- RuSi (#221), silicon-site niobium, Δμ_i ≤ 0 and vacancy E_f ≥ 0 as the only bounds on the rich limits, no limits from other compounds: RPBE on r2SCAN geometries (remark: not checked against measurements; may not be converged with the cell's size) solution energy of Nb under Ru-rich conditions, relative to bulk Nb 0.57 eV, solution energy of Nb under Si-rich conditions, relative to bulk Nb 1.04 eV
- Ru2Al3 (#139), ruthenium-site potassium: optB86b-vdW on r2SCAN geometries (remark: not checked against measurements; may not be converged with the cell's size) K impurity formation energy, referenced to bulk K and bulk Ru 6.25 eV
- Ti2CN (#141), titanium-site lithium, ordered phase of the alloy: PBEsol on r2SCAN geometries (remark: not checked against measurements) Li impurity formation energy, referenced to bulk Li and bulk Ti 3.36 eV
- TaN (#187), nitrogen-site zinc, Δμ_i ≤ 0 and vacancy E_f ≥ 0 as the only bounds on the rich limits, no limits from other compounds: RPBE on r2SCAN geometries (remark: not checked against measurements; may not be converged with the cell's size) solution energy of Zn under Ta-rich conditions, relative to bulk Zn 6.64 eV, solution energy of Zn under N-rich conditions, relative to bulk Zn 8.53 eV
- OsAl (#221), aluminum-site manganese, Δμ_i ≤ 0 and vacancy E_f ≥ 0 as the only bounds on the rich limits, no limits from other compounds: optB86b-vdW on r2SCAN geometries (remark: not checked against measurements) solution energy of Mn under Os-rich conditions, relative to bulk Mn -0.14 eV, solution energy of Mn under Al-rich conditions, relative to bulk Mn 0.60 eV
- MoSi2 (#139), F trapped at a vacancy of Mo, Mo vacancy creation plus F insertion beside 1 Si, chemical potentials set by F2 gas and pure molybdenum: r²SCAN (remark: not checked against measurements; vacancy energies converge slowly with the cell's size in this crystal) heat of solution without zero-point correction 2.05 eV, zero-point-corrected energy of solution ΔE_sol 2.08 eV
- Mo2C (#60), carbon-site gallium, Δμ_i ≤ 0 and vacancy E_f ≥ 0 as the only bounds on the rich limits, no limits from other compounds: r²SCAN (remark: not checked against measurements) solution energy of Ga under Mo-rich conditions, relative to bulk Ga 3.99 eV, solution energy of Ga under C-rich conditions, relative to bulk Ga 4.50 eV
- Ta2C (#164), tantalum-site scandium, Δμ_i ≤ 0 and vacancy E_f ≥ 0 as the only bounds on the rich limits, no limits from other compounds: RPBE on r2SCAN geometries (remark: not checked against measurements) solution energy of Sc under Ta-rich conditions, relative to bulk Sc 0.55 eV, solution energy of Sc under C-rich conditions, relative to bulk Sc -0.44 eV